one NH3 molecule on free-standing monolayer h-BN with a triangular nine-atom hole (six B and three N) whose 9 rim atoms each carry one H, at the transition state for permeation by r2SCAN+rVV10 => longest N-H bond length in the molecule 1.018 Å, hole enlargement (displacement away from the guest in the sheet plane, averaged over the nearest atoms) 0.05 Å, maximum displacement magnitude u$_{max}$ among sheet atoms 0.38 Å, energy cost of deforming the sheet 0.06 eV, total m$_{spin}$ 0.00 μ_B